Simulation summary

PET-OMAD-S (machine-learned potential) predicts that rhombohedral AlGaSe3 (space group R32) has a bulk modulus of 75 GPa.
GGA-PBEsol predicts that Mg2Zn2Se3Te (space group Pm) has a bulk modulus of 51 GPa.
PET-MAD-S 1.6 (machine-learned potential) gives RbK2NaCl4 (space group P2/m) a bulk modulus of 20 GPa.
PET-OMAD-S (machine-learned potential) gives ZrCuZn2 (space group F-43m) a bulk modulus of 116 GPa.
GGA-PBEsol gives tetragonal BaSe4TiZn (space group P4/nbm) a bulk modulus of 30 GPa.
GGA-PBEsol predicts that tetragonal Au2CuV (space group I-4m2) (remark: not the ground state) has a bulk modulus of 166 GPa.
SevenNet-l3i5 (machine-learned potential) predicts that Ir3Ga (space group P4/mmm) has a bulk modulus of 270 GPa.
HSE predicts that cubic CuInZnZr (space group F-43m) has a bulk modulus of 107 GPa.
PET-MAD-S 1.6 (machine-learned potential) predicts that tetragonal Al5Sr2Zn3 (space group P-4m2) has a bulk modulus of 56 GPa.
GGA-PBEsol gives cubic AuNb6Pt (space group Pm-3) a bulk modulus of 214 GPa.
GGA-PBEsol predicts that tetragonal Ga2Ti5W (space group I4/mmm) has a bulk modulus of 142 GPa.
GGA-PBEsol predicts that trigonal Cl6CsLiSn (space group P312) has a bulk modulus of 14 GPa.
SevenNet-l3i5 (machine-learned potential) gives monoclinic FInO3Se (space group P21/m) (remark: doubtful: the cell is unstable against strain in DFT) a bulk modulus of 70 GPa.
GGA-PBEsol predicts that cubic AlPt (space group Pm-3m) (constrained to the ScPt lattice) has a bulk modulus of 69 GPa.
PET-MAD-S 1.6 (machine-learned potential) gives Cd4Zn4S5Se3 (space group P3m1) a bulk modulus of 60 GPa.
rev-vdW-DF2 gives InAlS3 (space group R3m) a bulk modulus of 42 GPa.
PET-OMat-S (machine-learned potential) gives ZrNbB4 (space group Pmma) (2 + 2 superlattice) a bulk modulus of 246 GPa.
PET-OMat-S (machine-learned potential) predicts that Mg3Mn3Se4Te2 (space group P3m1) (remark: not the ground state) has a bulk modulus of 41 GPa.
PET-OMAD-S (machine-learned potential) gives orthorhombic Au3CuNb4V2 (space group Amm2) a bulk modulus of 183 GPa.
Stillinger-Weber (force field) predicts that rhombohedral Cd2Hg2S5Zn (space group R3m) has a bulk modulus of 72 GPa.
GGA-PBEsol predicts that monoclinic Ge3O8Ti (space group P2/m) has a bulk modulus of 228 GPa.
GGA-PBEsol predicts that monoclinic AlAsPTl (space group Cm) has a bulk modulus of 63 GPa.
GGA-PBEsol gives orthorhombic IrPtRuTi (space group Pmmm) a bulk modulus of 294 GPa.
PET-OMat-S (machine-learned potential) gives Al3PAsSb (space group Imm2) a bulk modulus of 64 GPa.
GGA-PBEsol predicts that tetragonal As2CdCs2Mg (space group P-4m2) has a bulk modulus of 21 GPa.
GFN1-xTB (tight binding) gives trigonal GeSi5Sn2 (space group P3m1) a bulk modulus of 68 GPa.
PET-OMat-S (machine-learned potential) predicts that HfTiC (space group Fmmm) has a bulk modulus of 182 GPa.
PET-MAD-S 1.6 (machine-learned potential) gives rhombohedral Au2InMg4 (space group R-3m) a bulk modulus of 63 GPa.
PET-OMat-S (machine-learned potential) predicts that orthorhombic AsBa4Br4Cl (space group Immm) has a bulk modulus of 18 GPa.
MACE-MPA-0 (machine-learned potential) gives orthorhombic MoNiSi3Zr (space group Amm2) a bulk modulus of 148 GPa.
GGA-PBEsol gives rhombohedral GeSSc2 (space group R-3m) a bulk modulus of 90 GPa.
PET-MAD-S 1.6 (machine-learned potential) predicts that tetragonal CdF4Mg (space group I41md) has a bulk modulus of 91 GPa.